Calculated properties

gas-phase reaction Ga(vinyl)Cl2 → GaHCl2 + C2H2 | transition-state theory on ωB97M(2)//PBE0-D3(BJ) (remark: not checked against measurements) | base-10 logarithm of the high-pressure limiting rate constant (in s⁻¹) at 200 °C: -15.2 | base-10 logarithm of the high-pressure limiting rate constant (in s⁻¹) at 300 °C: -10.2 | base-10 logarithm of the high-pressure limiting rate constant (in s⁻¹) at 400 °C: -6.6
gas-phase reaction Ge(tBu)4 → GeH(tBu)3 + Me2C=CH2 | transition-state theory on ωB97M-V//PBE0-D3(BJ) (remark: not checked against measurements) | base-10 logarithm of the high-pressure limiting rate constant (in s⁻¹) at 200 °C: -28.4 | base-10 logarithm of the high-pressure limiting rate constant (in s⁻¹) at 300 °C: -20.8 | base-10 logarithm of the high-pressure limiting rate constant (in s⁻¹) at 400 °C: -15.5
gas-phase reaction Nb(NtBu)H(NEt2)2 → Nb(NtBu)(NEt2) + HNEt2 | transition-state theory on CCSD(T)//PBE0-D3(BJ) (remark: not checked against measurements; the saddle lies below the separated products; a ground state's spin is unsure; the products need a change of spin) | base-10 logarithm of the high-pressure limiting rate constant (in s⁻¹) at 200 °C: -14.8 | base-10 logarithm of the high-pressure limiting rate constant (in s⁻¹) at 300 °C: -8.6 | base-10 logarithm of the high-pressure limiting rate constant (in s⁻¹) at 400 °C: -4.3
gas-phase reaction SeH(NCO) → Se + HNCO | transition-state theory on ωB97M-V//PBE0-D3(BJ) (remark: not checked against measurements; the products need a change of spin) | base-10 logarithm of the high-pressure limiting rate constant (in s⁻¹) at 200 °C: -6.5 | base-10 logarithm of the high-pressure limiting rate constant (in s⁻¹) at 300 °C: -3.0 | base-10 logarithm of the high-pressure limiting rate constant (in s⁻¹) at 400 °C: -0.6
the gas-phase reaction SiMe3(NHiPr) → SiHMe3 + HN=CMe2 | transition-state theory on PBE0-D3(BJ) (remark: not checked against measurements) | base-10 logarithm of the high-pressure limiting rate constant (in s⁻¹) at 200 °C: -21.5 | base-10 logarithm of the high-pressure limiting rate constant (in s⁻¹) at 300 °C: -15.5 | base-10 logarithm of the high-pressure limiting rate constant (in s⁻¹) at 400 °C: -11.3
gas-phase reaction Sn(tBu)Cl3 → SnHCl3 + Me2C=CH2 | transition-state theory on ωB97M-V//PBE0-D3(BJ) (remark: not checked against measurements) | base-10 logarithm of the high-pressure limiting rate constant (in s⁻¹) at 200 °C: -22.0 | base-10 logarithm of the high-pressure limiting rate constant (in s⁻¹) at 300 °C: -15.7 | base-10 logarithm of the high-pressure limiting rate constant (in s⁻¹) at 400 °C: -11.4
gas-phase reaction SiH3(OSiH3) → SiH2 + SiH3(OH) | transition-state theory on CCSD(T)//PBE0-D3(BJ) (remark: not checked against measurements) | base-10 logarithm of the high-pressure limiting rate constant (in s⁻¹) at 200 °C: -24.4 | base-10 logarithm of the high-pressure limiting rate constant (in s⁻¹) at 300 °C: -17.7 | base-10 logarithm of the high-pressure limiting rate constant (in s⁻¹) at 400 °C: -12.9
gas-phase reaction Ta(NtBu)(NEt2)3 → Ta(NtBu)H(NEt2)2 + EtN=CHMe | transition-state theory on PBE0-D3(BJ) (remark: not checked against measurements) | base-10 logarithm of the high-pressure limiting rate constant (in s⁻¹) at 200 °C: -7.1 | base-10 logarithm of the high-pressure limiting rate constant (in s⁻¹) at 300 °C: -3.6 | base-10 logarithm of the high-pressure limiting rate constant (in s⁻¹) at 400 °C: -1.1
gas-phase reaction WHF5 → WF4 + HF | transition-state theory on r2SCAN-D4//PBE0-D3(BJ) (remark: not checked against measurements) | base-10 logarithm of the high-pressure limiting rate constant (in s⁻¹) at 200 °C: -3.7 | base-10 logarithm of the high-pressure limiting rate constant (in s⁻¹) at 300 °C: -0.6 | base-10 logarithm of the high-pressure limiting rate constant (in s⁻¹) at 400 °C: 1.6
gas-phase reaction SnH3(SMe) → SnH2 + MeSH | transition-state theory on ωB97M-V//PBE0-D3(BJ) (remark: not checked against measurements) | base-10 logarithm of the high-pressure limiting rate constant (in s⁻¹) at 200 °C: -7.2 | base-10 logarithm of the high-pressure limiting rate constant (in s⁻¹) at 300 °C: -3.6 | base-10 logarithm of the high-pressure limiting rate constant (in s⁻¹) at 400 °C: -1.0
gas-phase reaction TeH(iPr) → TeH2 + propene | transition-state theory on PBE0-D3(BJ) (remark: not checked against measurements) | base-10 logarithm of the high-pressure limiting rate constant (in s⁻¹) at 200 °C: -6.7 | base-10 logarithm of the high-pressure limiting rate constant (in s⁻¹) at 300 °C: -3.0 | base-10 logarithm of the high-pressure limiting rate constant (in s⁻¹) at 400 °C: -0.4
gas-phase reaction Si(OMe)3(OEt) → Si(OH)(OMe)3 + C2H4 | transition-state theory on PBE0-D3(BJ) (remark: not checked against measurements) | base-10 logarithm of the high-pressure limiting rate constant (in s⁻¹) at 200 °C: -15.3 | base-10 logarithm of the high-pressure limiting rate constant (in s⁻¹) at 300 °C: -10.2 | base-10 logarithm of the high-pressure limiting rate constant (in s⁻¹) at 400 °C: -6.7